## NiCu8Al3 (C2)
GGA-PBEsol results
density of states within about 0.4 eV of the Fermi energy: 0.353 states/eV per atom

## Mg3Y3PtCuZn (P3), neutral Mg interstitial, 27-atom cell
GGA-PBEsol results
density of states within about 0.4 eV of the Fermi energy: 0.678 states/eV per atom

## Zr3TiWSi3 (P-6c2), Hf-for-Zr substitution (Hf_Zr), sublattice concentration 1/12
r²SCAN+SOC results
density of states within about 0.4 eV of the Fermi energy: 0.548 states/eV per atom

## Hf3ZrIn4N8 (I4mm)
vdW-DF2 results
density of states within about 0.4 eV of the Fermi energy: 0.200 states/eV per atom

## Hf7Nb12Mo2W7C21 (P1), middle pair
HSE results
density of states within about 0.4 eV of the Fermi energy: 0.207 states/eV per atom

## LaScTiIr2 (I-4m2)
GGA-PBEsol results
density of states within about 0.4 eV of the Fermi energy: 0.891 states/eV per atom

## YSc5S6 (C2/m)
r²SCAN results
density of states within about 0.4 eV of the Fermi energy: 0.522 states/eV per atom

## La2Pd3RuGe4 (P-4m2), neutral vacancy on the Ge sublattice (V_Ge) (site 1 of 3), supercell size: 30 atoms
optB88-vdW results
density of states within about 0.4 eV of the Fermi energy: 0.547 states/eV per atom

## Nb2V3Rh (P6_3/mmc), Mo-for-vanadium substitution (Mo_V), with 5.56% molybdenum
HSE results
density of states within about 0.4 eV of the Fermi energy: 0.696 states/eV per atom

## Sc₂Rh₅ZnB₂ (P4/mbm, tetragonal), neutral B-on-Zn antisite defect, 40-atom supercell
r²SCAN results
density of states within about 0.4 eV of the Fermi energy: 0.335 states/eV per atom

## YScCu (P4/nmm)
BLYP results
density of states within about 0.4 eV of the Fermi energy: 1.155 states/eV per atom

## Y3PtGa3 (P-1)
HSE12 results
density of states within about 0.4 eV of the Fermi energy: 0.380 states/eV per atom